Simulation summary

At the DFT-PBEsol level, the (11-20) surface of TaNbCN (space group R3m) (6.3 Å film) shows a density of states within about 0.2 eV of the Fermi level of 0.553 states/eV per atom.
At the DFT-PBE level, a (110)-oriented orthorhombic BCoNi surface (space group Fmmm) (film thickness 3.6 Å) shows a density of states within about 0.2 eV of the Fermi level of 1.061 states/eV per atom, a spin polarisation near the Fermi level of -57.14 % and a largest spin moment on one atom of 1.270 μB.
According to DFT-PBEsol, the (110) surface of rock-salt HfN (space group Fm-3m) (6.4 Å film) (remark: doubtful) has a density of states within about 0.2 eV of the Fermi level of 0.396 states/eV per atom.
According to DFT-PBEsol, a (100)-oriented tetragonal KNi2Se2 surface (space group I4/mmm) (film thickness 3.9 Å) has a density of states within about 0.2 eV of the Fermi level of 0.783 states/eV per atom.